Formula	Case	Method	Remark	Result
a-Al$_2$O$_3$ with a surface OH coverage of 7.2 per nm²	reaction C4H11Si* + H* → C4H10 + H2Si* at a full inhibitor layer of butylsilane (bound by SiH3(nBu) + H* → SiC4H11* + H2; 2.7 per nm²), 1.11 nm² supercell	optB88-vdW//r2SCAN+rVV10	r2SCAN+rVV10 missed its lab check on layers' densities and losses; one patch of a glass that a learned potential made; the slab has a lower form	energy barrier 1.73 eV; heat of reaction at the DFT energy level (ΔE), to adsorbed products -0.55 eV; ΔE$_{rxn}$ to the separated products 0.25 eV; desorption energy E$_{des}$ of the gas-phase product 0.80 eV
mono-F-terminated Si(100)-(2×1) (one F bonded to each dimer atom)	etch step (*Ge)SiF3 + HF(g) → *GeH + SiF4(g) (HF breaking the last Si-Ge back bond; once the site has reacted with 2 F2; Ge in place of two of the site's Si neighbours), 1.18 nm² surface cell	HSE06-D3(BJ)//r2SCAN+rVV10	r2SCAN+rVV10 missed its lab check on barriers; a barrierless path may exist; a higher saddle may lie on the way; a lower path may exist; other bonds change too; the saddle covers only a later part of the step	E$_{TS}$ − E$_{IS}$ 1.35 eV; transition state energy with respect to the separated reactants 0.56 eV
clean Ru(0001) slab	etch step CF4(g) → CF3 (on 1 Ru) + F (on 3 Ru) (CF4 breaking its C-F bond), 1.01 nm² surface cell	r2SCAN+rVV10	not checked against measurements	intrinsic activation energy (relative to the adsorbed reactant) 1.70 eV; transition state energy with respect to the separated reactants 1.46 eV; barrier height for the reverse reaction 2.52 eV; E$_a$,overall (largest rise from any state to a later one) 1.70 eV
AlN(0001) with NH$_2$ and NH$_3$ coadsorbed on first-layer Al at fractional coverages of 0.75 and 0.25, respectively	etch step *Al + *NH2 + HF(g) + NH3(g) → *Al-F + NH3(g) + NH3(g) (HF turning NH2 into NH3, with NH3 as the proton's relay), 1.00 nm² surface cell	HSE06-D3(BJ)//r2SCAN+rVV10	not checked against measurements; the polar slab has an unscreened field	energy barrier from the adsorbed reactants to the transition state 1.49 eV; TS energy relative to isolated reactants 0.44 eV; reverse barrier height (from an intermediate state) 0.41 eV
Cu(111) (clean surface)	reaction Ti(NMe2)4 → C8H23N4Ti* + H* (by C-H scission; Ti(NMe2)4 = tetrakis(dimethylamido)titanium), 0.88 nm² supercell	RPBE//r2SCAN+rVV10	r2SCAN+rVV10 missed its lab check on barriers; crowded by its periodic images	E$_a$ from the adsorbed state 0.86 eV; E$_{TS}$ relative to the separated reactants 2.65 eV
mono-Cl-terminated Ge(100)-(2×1) (one Cl bonded to each dimer atom)	etch step (*Ge)2(*GeCl)GeCl + HCl(g) → (*Ge)2GeCl2 + *GeHCl (HCl breaking the Ge-Ge dimer bond), 1.28 nm² surface cell	HSE06-D3(BJ)//r2SCAN+rVV10 with a ωB97M-V cluster correction	r2SCAN+rVV10 missed its lab check on barriers	intrinsic activation energy (relative to the adsorbed reactant) 1.76 eV; transition state energy with respect to the separated reactants 1.61 eV; barrier height for the reverse reaction 1.53 eV; E$_a$,overall (largest rise from any state to a later one) 1.76 eV
a-SiO$_2$ with a surface OH coverage of 4.1 per nm²	reaction O-H* + GaCl3 → O-GaCl2* + HCl, 1.45 nm² supercell	HSE06-D3(BJ)//r2SCAN+rVV10	r2SCAN+rVV10 missed its lab check on barriers; one patch of a glass that a learned potential made; the adsorbed and transition states count from slightly different forms of the surface; the reference surface relaxed to a lower form; the slab has a lower form	E$_a$ from the adsorbed state 0.89 eV
fluorinated wurtzite ZnO(10-10), with 11.9 F per nm²	ligand transfer F* + SOCl2 → Cl* + SOFCl, which hands Cl to a top Zn atom (originally bonded to 4 F and 1 O), 1.34 nm² cell	rev-vdW-DF2//r2SCAN+rVV10	r2SCAN+rVV10 missed its lab check on barriers; the surface is metastable, as it has a lower form	intrinsic activation energy (relative to the adsorbed reactant) 0.61 eV; transition state energy with respect to the separated reactants 0.29 eV; reverse barrier height referenced to the adsorbed products 0.28 eV
pristine TiN(100)	reaction OctSH → C8H17S* + H* (by S-H scission, with the H going to the surface's N; OctSH = 1-octanethiol), 1.78 nm² supercell	optB88-vdW//r2SCAN+rVV10	r2SCAN+rVV10 missed its lab check on barriers	E$_a$ from the adsorbed state 0.36 eV; E$_{TS}$ relative to the separated reactants -1.20 eV
amorphous Si$_3$N$_4$ with 4.3 NH$_2$ and 4.3 NH per 100 Å² of surface	reaction Ru(tmm)(CO)3 → RuC7H6O3(NH2)* (in which the surface's Si-N bond parts, with what it took from the surface in brackets; Ru(tmm)(CO)3 = tricarbonyl(trimethylenemethane)ruthenium), 1.16 nm² supercell	ωB97M-V//r2SCAN+rVV10	r2SCAN+rVV10 missed its lab check on barriers; its edge-sharing tetrahedra may be unusually reactive; one patch of a glass that a learned potential made; the slab has a lower form	E$_a$ from the adsorbed state 1.72 eV; E$_{TS}$ relative to the separated reactants 1.00 eV
amorphous phosphosilicate with a 1:8 phosphorus-to-silicon atom ratio (represented by Si$_{32}$P$_4$O$_{74}$)	reaction Si-O + H2 → Si-H + H-O of one molecule with one Si-O bond, at the bond with the lowest-energy activated complex found	PBE0-D3(BJ) on r2SCAN+rVV10 geometries	barely checked against measurements; the glass is a bond-switching model; probably about 0.2 eV too low, to judge by coupled cluster on molecules	ΔE‡ relative to the molecule's lowest minimum beside the bond 2.11 eV
amorphous TiO2 with 4.1 OH per nm²	reaction C3H9Si* + H2 → C3H10Si + H* at a full inhibitor layer of (dimethylamino)trimethylsilane (bound by SiMe3(NMe2) + H* → SiC3H9* + C2H7N; 3.4 per nm²), 1.46 nm² cell	HSE06-D3(BJ)//r2SCAN+rVV10	r2SCAN+rVV10 missed its lab check on layers' densities and losses; one patch of a glass that a learned potential made	E$_a$ from the adsorbed state 2.21 eV; E$_{TS}$ relative to the separated reactants 2.11 eV; adsorbed-product state energy with respect to the isolated reactants 0.63 eV; ΔE$_r$ for non-interacting reactants going to non-interacting products 1.11 eV; desorption energy E$_{des}$ of the gas-phase product 0.48 eV
m-ZrO$_2$($\bar{1}$11), clean surface	ligand transfer O* + SF4 → O-SF3* + F*, which hands F to a top Zr atom (originally bonded to 6 O), 1.33 nm² surface cell	r2SCAN+rVV10	not checked against measurements; no saddle was found; the barrier from the intact adsorbed state is unknown	E$_{TS}$ − E$_{IS}$ 0.00 eV
bixbyite In$_2$O$_3$(111) with a bridging hydroxyl coverage of 3.4 OH/nm²	reaction O-ZnEt* + H2O → O-Zn(OH)* + C2H6 (co-reactant's ligand exchange; following O-H* + ZnEt2 → O-ZnEt* + C2H6; the grafted Zn is bonded to one O and one OH of the surface), 1.78 nm² surface cell	HSE06-D3(BJ)//r2SCAN+rVV10	r2SCAN+rVV10 missed its lab check on barriers	activation barrier from the adsorbed state 1.37 eV; E$_{TS}$ relative to separated reactants 0.35 eV; E$_b$,rev referenced to the adsorbed products 1.04 eV
clean Si0.5Ge0.5(001)-2×1, strained to the lattice of Si (−2.0%)	reaction SiH4(g) → SiH3* + H* (dissociative adsorption) at the two atoms of one dimer (bare Ge and bare Ge), 2.36 nm² cell	RPBE//r2SCAN+rVV10	r2SCAN+rVV10 missed its lab check on barriers; one random arrangement of the alloy	activation barrier from the adsorbed state 0.75 eV; E$_{TS}$ relative to separated reactants 0.83 eV; reverse activation barrier E$_a$(rev) 1.64 eV; E$_a$,overall (largest energy increase from any state to a later one) 0.83 eV
bare tetragonal W2N(001), of the β-Mo2N type	reaction aniline → C6H6N* + H* (by C-H scission, on the surface's metal atoms), 1.46 nm² supercell	optB88-vdW//r2SCAN+rVV10	r2SCAN+rVV10 missed its lab check on barriers; its electronic state is in doubt; the slab has a lower form	E$_a$ from the adsorbed state 0.65 eV; E$_{TS}$ relative to the separated reactants -2.33 eV
H/GaN(000$\bar{1}$)	reaction GaH(g) + H* → GaH2* (insertion in a surface bond) at a surface N atom, three out of four top-layer atoms carry H, 1.05 nm² simulation cell	HSE06-D3(BJ)//r2SCAN+rVV10	not checked against measurements	activation barrier from the adsorbed state 1.43 eV; E$_{TS}$ relative to separated reactants -0.21 eV; reverse activation barrier E$_a$(rev) 1.50 eV
a-HfO$_2$ with a surface OH coverage of 6.7 per nm²	reaction [C2H5O]* + Hf(OtBu)4 → OtBu* + [C2H5O]Hf(OtBu)3 (Hf(OtBu)4 = tetrakis(tert-butoxo)hafnium) at a full inhibitor layer of ethanol (bound by EtOH + OH* → C2H5O* + H2O; 5.9 per nm²), 1.19 nm² supercell	rev-vdW-DF2//r2SCAN+rVV10	not checked against measurements; crowded by its periodic images; from a constrained structure, not a true saddle; one patch of a glass that a learned potential made; the constraint may raise the top	E$_a$ from the adsorbed state 3.10 eV
otherwise hydrogen-covered (000$\bar{1}$) face of 4H-SiC with bilayer steps	reaction SiCl3CH3(g) → SiCl2CH3* + Cl* (dissociative adsorption) at two neighbouring atoms of a step's edge (bare Si and bare Si), 2.62 nm² surface cell	r2SCAN+rVV10	this method missed its lab check on barriers; a barrierless path may exist; a higher saddle may lie on the way; a spin crossing wasn't calculated; a structure isn't fully relaxed	activation barrier from the adsorbed state 0.48 eV; E$_a$,overall (largest energy increase from any state to a later one) 0.48 eV
Pt(111) (clean surface)	reaction Ru(dmbd)(CO)3 → Ru(dmbd)(CO)2* + CO* (Ru(dmbd)(CO)3 = tricarbonyl(2,3-dimethylbutadiene)ruthenium), 1.07 nm² supercell	optB88-vdW//r2SCAN+rVV10	r2SCAN+rVV10 missed its lab check on barriers; its electronic state is in doubt; the adsorbed molecule has a nearly broken bond	E$_a$ from the adsorbed state 0.17 eV
otherwise H-covered Si(001) with a (2×1) reconstruction	reaction Si2H6(g) → SiH3* + SiH3* (dissociative adsorption; SiH3 goes to the Sb atom and SiH3 to the Si atom) at the two atoms of one dimer (bare Si and bare Sb), 2.36 nm² surface cell	HSE06-D3(BJ)//r2SCAN+rVV10 with a ωB97M-V cluster correction	r2SCAN+rVV10 missed its lab check on barriers; other bonds change too; the surface rearranged as it relaxed	E$_a$ from the start of the path 0.93 eV; E$_{TS}$ relative to separated reactants 0.59 eV; reverse activation barrier E$_a$(rev) 0.96 eV; E$_a$,overall (largest energy increase from any state to a later one) 0.93 eV
adsorbate-free Si$_{0.25}$Ge$_{0.75}$(001)-(2×1) with its in-plane lattice constrained to that of Si (−3.0%)	reaction SiH3CH3(g) → SiH2CH3* + H* (dissociative adsorption) at the two atoms of one dimer (bare Si and bare Si), 2.36 nm² surface cell	rev-vdW-DF2//r2SCAN+rVV10	r2SCAN+rVV10 missed its lab check on barriers; one random arrangement of the alloy	activation barrier from the adsorbed state 0.39 eV; E$_{TS}$ relative to separated reactants -0.04 eV; reverse activation barrier E$_a$(rev) 1.92 eV; E$_a$,overall (largest energy increase from any state to a later one) 0.39 eV
Mo(110), with half a layer of O in threefold hollows (2×1)	etch step *Mo + *OH + HCl(g) → *Mo-Cl + H2O(g) (HCl turning OH into H2O; once the site has reacted with 1 HCl), 1.12 nm² surface cell	r2SCAN+rVV10	not checked against measurements	intrinsic activation energy (relative to the adsorbed reactant) 0.40 eV; transition state energy with respect to the separated reactants -0.08 eV; reverse barrier height referenced to the adsorbed products 1.04 eV
clean (010)-oriented α-MoO$_3$ slab	etch step ClF3(g) → ClF2 (on 1 O) + F (on 1 Mo) (ClF3 breaking its Cl-F bond), 1.29 nm² surface cell	rev-vdW-DF2//r2SCAN+rVV10	not checked against measurements; the slab may be too thin	intrinsic activation energy (relative to the adsorbed reactant) 0.45 eV; transition state energy with respect to the separated reactants 0.21 eV; barrier height for the reverse reaction 0.03 eV; E$_a$,overall (largest rise from any state to a later one) 0.45 eV
HfF4(100)	ligand transfer F* + Ga(NMe2)3 → NMe2* + GaF(NMe2)2, which hands NMe2 to a top Hf atom (originally bonded to 6 F), 1.52 nm² cell	r2SCAN+rVV10	this method missed its lab check on barriers; a higher saddle may lie on the way; a lower path may exist	intrinsic activation energy (relative to the adsorbed reactant) 0.80 eV; transition state energy with respect to the separated reactants -1.97 eV; reverse barrier height referenced to the adsorbed products 0.23 eV; overall barrier height with desorption, max(E$_j$ − E$_i$) for state j after state i 2.72 eV
H-passivated Si(001)-2×1, except at the reaction site, with a single subsurface Sn atom just below that site	reaction Si2H6(g) → SiH3* + SiH3* (dissociative adsorption) at the two atoms of one dimer (bare Si and bare Si), 2.36 nm² surface cell	HSE06-D3(BJ)//r2SCAN+rVV10	r2SCAN+rVV10 missed its lab check on barriers	activation barrier from the adsorbed state 0.64 eV; E$_{TS}$ relative to separated reactants -0.04 eV; reverse activation barrier E$_a$(rev) 2.76 eV; E$_a$,overall (largest energy increase from any state to a later one) 0.64 eV